HSE06+D3 run on InSeH in Pm, No. 6 finished: mean Se–neighbor distance (3 nearest neighbors) = 2.639 Å
r2SCAN+D3(BJ) run on ZrTiSe2S2 in P2/m, 2 + 2 superlattice finished: mean Se–neighbor distance (3 nearest neighbors) = 2.627 Å, mean S–neighbor distance (3 nearest neighbors) = 2.488 Å
r2SCAN+D3(BJ) run on SnZrS2TeSe in Pm, No. 6, 2 + 2 superlattice finished: mean Se–neighbor distance (3 nearest neighbors) = 2.716 Å, mean Te–neighbor distance (3 nearest neighbors) = 2.931 Å
r2SCAN+D3(BJ) run on ordered ZrTe0.5Se0.5S in Pm, No. 6, 1 + 1 superlattice finished: mean Se–neighbor distance (3 nearest neighbors) = 2.678 Å, mean Te–neighbor distance (3 nearest neighbors) = 2.902 Å